{"compound": "cubic perovskite strontium ferrate(IV)", "space_group": "Pm-3m", "system": "ε_[001] = +1.5%, uniaxial", "method": "DFT-r2SCAN", "near-Fermi-level density of states (DOS, window half-width ≈ 0.2 eV) [states/eV per atom]": 0.160, "spin polarization near the Fermi level [%]": 17.79, "highest spin magnetic moment among all atomic sites [μ_B]": 3.304, "strain-induced change in total energy [meV atom⁻¹]": 1.331, "uniaxial stress (tension positive) [GPa]": 2.748, "observed": "unstrained SrFeO3 (cubic perovskite, Pm-3m): ordered moment 2.7 μB (for Fe, 77 K, stoichiometric, helical order)"}
{"compound": "NbNi3", "space_group": "Pmmn", "method": "r2SCAN+SOC", "near-Fermi-level density of states (DOS, window half-width ≈ 0.2 eV) [states/eV per atom]": 0.627}
{"compound": "NbRuMo4", "space_group": "Cmm2", "method": "optB88-vdW", "near-Fermi-level density of states (DOS, window half-width ≈ 0.2 eV) [states/eV per atom]": 0.992, "spin polarization near the Fermi level [%]": -5.12, "highest spin magnetic moment among all atomic sites [μ_B]": 0.383}
{"compound": "Mg4Al", "space_group": "Immm", "method": "optB88-vdW", "near-Fermi-level density of states (DOS, window half-width ≈ 0.2 eV) [states/eV per atom]": 0.406}
{"compound": "B2 cobalt monosilicide", "system": "ε = +1% along [001], all other strain components zero", "method": "DFT (LDA)", "near-Fermi-level density of states (DOS, window half-width ≈ 0.2 eV) [states/eV per atom]": 0.881, "avg. Fermi velocity v_F [10⁵ m/s]": 2.608, "spin polarization near the Fermi level [%]": -52.82, "highest spin magnetic moment among all atomic sites [μ_B]": 0.478, "strain-induced change in total energy [meV atom⁻¹]": 0.467, "uniaxial stress (tension positive) [GPa]": 1.999}
{"compound": "Ti3Ru4Al", "space_group": "R-3m", "method": "rev-vdW-DF2", "near-Fermi-level density of states (DOS, window half-width ≈ 0.2 eV) [states/eV per atom]": 0.523}
{"compound": "Y2RhAgAl4", "space_group": "Amm2", "method": "DFT-PBEsol", "near-Fermi-level density of states (DOS, window half-width ≈ 0.2 eV) [states/eV per atom]": 0.509, "G_VRH [GPa]": 51.27, "E_Hill [GPa]": 130.7, "polycrystalline Poisson's ratio ν (Hill average)": 0.275, "longitudinal sound velocity v_l (polycrystalline) [km/s]": 5.485, "S-wave velocity of the polycrystalline material [km/s]": 3.057}
{"compound": "Ca4Cu3AuGa2", "space_group": "Cm", "system": "+2% isotropic strain within the (001) plane", "method": "DFT-PBEsol", "near-Fermi-level density of states (DOS, window half-width ≈ 0.2 eV) [states/eV per atom]": 0.534, "strain-induced change in total energy [meV atom⁻¹]": 5.902, "average of the two in-plane principal stresses (tension taken as positive) [GPa]": 2.160}